First-principles data

At the r²SCAN level, MgGeN2 [Cm, No. 8] shows a G_VRH of 87.15 GPa, a Hill-averaged Young's modulus of 221.6 GPa, a νH of 0.272, an isotropic aggregate VP of 7.945 km/s and a transverse acoustic velocity vT in polycrystalline form of 4.449 km/s.
According to r²SCAN, Ir3Co [I4/mmm] (+2% uniaxial strain along [001]) (remark: doubtful) has a mean atomic volume of 13.6 A^3/atom.
At the r²SCAN level, Sc2Al3SiGe [P-1, No. 2] (+3% biaxial strain in the (001) plane) shows a longest Ge bond length in the first coordination shell of 2.986 angstrom and an out-of-plane strain ε⊥ for the (001) orientation of -1.423 %.
At the EAM (force field) level, TiPdAu6 [C2/m, No. 12] shows a mean atomic volume of 16.9 A^3/atom.
At the r²SCAN level, Cr4Cu2CN [Pmm2, No. 25] (remark: doubtful) shows a magnetic moment per atom of 0.10 μ_B/atom.
At the PBEsol level, BaNbSb2O8 [P-3m1, No. 164] (on the lattice of BaNbP2O8) shows a theoretical VBM–CBM gap of 0.00 eV.
According to HSE06, MgZnCo4S8 [F-43m, No. 216] (-3% biaxial strain in the (111) plane, other dimensions held) has a theoretical VBM–CBM gap of 1.55 eV.
At the MACE-MPA-0 (machine-learned potential) level, K2Cu [P6/mmm] shows a C11 of 5.79 GPa, a C12 of 11.37 GPa, a C13 of -0.89 GPa, a C33 of 15.01 GPa and a C44 of 1.16 GPa.
According to MACE-MPA-0 (machine-learned potential), Cu10AlCo [P-62m, No. 189] has a frequency of the lowest Γ-point optical mode (negative values denote imaginary frequencies) of 76.00 cm⁻¹.
According to r²SCAN, YTa7O19 [P-6c2, No. 188] (+0.5% biaxial strain in the (0001) plane) has a total energy per atom referenced to zero strain of 0.885 meV per atom and an average in-plane stress (tensile positive) of 2.266 GPa.
At the r2SCAN+D3(BJ) level, 1T-MoS2 (at 2 GPa) shows a theoretical VBM–CBM gap of 0.00 eV.
According to SevenNet-l3i5 (machine-learned potential), Zr5Ir4Co [P4/mmm, No. 123] has a compression modulus of 181 GPa.